DFT results

HSE06 gives Cuᵢ in zinc-blende Si₀.₅Ge₀.₅ (an ordered alloy, charge 0, spin 1/2, about Td symmetry, nucleus: Ge with 4 Si at 2.40 to 2.41 Å, 4.86 Å from the atom with the most spin, mean of 4 alike) (remark: probably depends on the cell's size) a local spin population from Voronoi analysis of 0.024 electrons, a s-orbital spin population in the atom's PAW sphere of 0.009 electrons and a l = 1 component of the spin population in the atom's PAW sphere of 0.008 electrons. r²SCAN on HSE06 geometries predicts that B on Si's site in beta-Si3N4 [P63/m] (charge 0, spin 1/2, about Cs symmetry, nucleus: Si with 4 N at 1.73 to 1.74 Å, 3.41 Å from the atom with the most spin, mean of 4 alike) has a local spin population from Voronoi analysis of 0.000 electrons. r²SCAN on HSE06 geometries gives V_Si–Oᵢ in diamond cubic Si (charge +1, spin 1/2, about C2v symmetry, nucleus: Si with 4 Si at 2.35 to 2.37 Å, 3.63 Å from the atom with the most spin, mean of 4 alike) a local spin population from Voronoi analysis of 0.017 electrons. PBEsol on HSE06 geometries predicts that B_Si–Ge_Si in alpha-quartz SiO₂ (charge +1, spin 1, about C1 symmetry, nucleus: Si with 4 O at 1.59 to 1.69 Å, 1.69 Å from the atom with the most spin) (remark: HSE06, which gave the structure, may spread the hole too far) has a local spin population from Voronoi analysis of -0.006 electrons. DD-PBE0 on HSE06 geometries gives C_Al–V_O in α-Al₂O₃ [#167] (charge 0, spin 1/2, about C1 symmetry, nucleus: Al with 5 O at 1.85 to 2.00 Å and 1 C at 2.23 Å, 2.23 Å from the atom with the most spin) (remark: this charge is never the stable one) a local spin population from Voronoi analysis of 0.041 electrons. DD-PBE0 on HSE06 geometries gives C_Si–V_Si in 4H-SiC (4H polytype, charge -3, spin 1/2, on the hexagonal site of Si and the quasi-cubic site of Si, about Cs symmetry, nucleus: Si with 4 C at 1.87 to 1.89 Å, 4.64 Å from the atom with the most spin, mean of 2 alike) a local spin population from Voronoi analysis of 0.007 electrons. HSE06 gives Hᵢ in rutile TiO₂ [#136] (charge 0, spin 1/2, about C1 symmetry, nucleus: Ti with 6 O at 1.88 to 2.02 Å, 2.83 Å from the atom with the most spin) a local spin population from Voronoi analysis of 0.105 electrons, a s-orbital spin population in the atom's PAW sphere of 0.002 electrons, a l = 1 component of the spin population in the atom's PAW sphere of 0.001 electrons and a d contribution to the site's PAW-sphere spin magnetisation of 0.105 electrons. PBEsol on HSE06 geometries predicts that N on As's site next to a vacancy of Ga in zinc-blende GaAs [F-43m] (charge -2, spin 1/2, about C1 symmetry, nucleus: Ga with 4 As at 2.47 to 2.50 Å, 5.77 Å from the atom with the most spin) has a local spin population from Voronoi analysis of 0.031 electrons. PBEsol on HSE06 geometries predicts that F_O–Hᵢ in sinoite (Si₂N₂O) (charge -1, spin 1/2, about Cs symmetry, nucleus: Si with 1 O at 1.64 Å and 3 N at 1.72 to 1.73 Å, 3.07 Å from the atom with the most spin, mean of 2 alike) (remark: this charge is never the stable one) has a local spin population from Voronoi analysis of 0.010 electrons. PBEsol on HSE06 geometries gives Os_Ga in ZnGaInO₄ [#10] (Ga and Zn ordered in rows, charge +2, spin 1/2, about Cs symmetry, nucleus: In with 6 O at 2.13 to 2.26 Å, 3.68 Å from the atom with the most spin, mean of 2 alike) a local spin population from Voronoi analysis of 0.003 electrons. HSE06 predicts that Hᵢ in baddeleyite-type HfO₂ (charge 0, spin 1/2, about C1 symmetry, nucleus: Hf with 7 O at 2.05 to 2.26 Å and 1 H at 2.13 Å, 2.13 Å from the atom with the most spin) (remark: this charge is never the stable one) has a local spin population from Voronoi analysis of 0.048 electrons, a s-orbital spin population in the atom's PAW sphere of 0.001 electrons, a l = 1 component of the spin population in the atom's PAW sphere of 0.004 electrons and a d contribution to the site's PAW-sphere spin magnetisation of 0.052 electrons. HSE06 gives V_O–V_O in hexagonal La₂O₃ [#164] (charge -2, spin 1, on the O site with 6 La at a mean 2.73 Å and the O site with 4 La at a mean 2.39 Å, about Cs symmetry, nucleus: La with 6 O at 2.38 to 2.85 Å, 3.69 Å from the atom with the most spin) a local spin population from Voronoi analysis of 0.082 electrons, a s-orbital spin population in the atom's PAW sphere of -0.001 electrons, a l = 1 component of the spin population in the atom's PAW sphere of 0.004 electrons, a d contribution to the site's PAW-sphere spin magnetisation of 0.029 electrons and a f-projected spin magnetization within the atom's PAW sphere of 0.008 electrons. r²SCAN on HSE06 geometries gives Ag on Zn's site in wurtzite ZnO [P63mc] (charge 0, spin 1/2, about C3v symmetry, nucleus: Ag with 4 O at 2.08 to 2.21 Å, part of the defect and with the most spin) a local spin population from Voronoi analysis of 0.381 electrons. PBEsol on HSE06 geometries predicts that V_In in ZB InP (charge -1, spin 1, about C2v symmetry, nucleus: P with 4 In at 2.56 to 2.57 Å, 4.08 Å from the atom with the most spin, mean of 2 alike) (remark: a lower, rearranged state exists; the ground state is unsure) has a local spin population from Voronoi analysis of 0.047 electrons. DD-PBE0 on HSE06 geometries predicts that V_O in ordered Hf₀.₅Zr₀.₅O₂ [#7] (polar orthorhombic phase, Hf and Zr in alternate (001) planes, charge -1, spin 1/2, on the O site with 2 Hf and 2 Zr at a mean 2.19 Å, about C1 symmetry, nucleus: Hf with 6 O at 2.05 to 2.21 Å, 3.26 Å from the atom with the most spin) has a local spin population from Voronoi analysis of 0.069 electrons. PBEsol on HSE06 geometries predicts that Mg_Sn in rutile SnO₂ [#136] (charge 0, spin 1, about C2v symmetry, nucleus: Sn with 6 O at 2.05 to 2.08 Å, 4.82 Å from the atom with the most spin, mean of 4 alike) (remark: not a gapped ground state in this method) has a local spin population from Voronoi analysis of -0.001 electrons.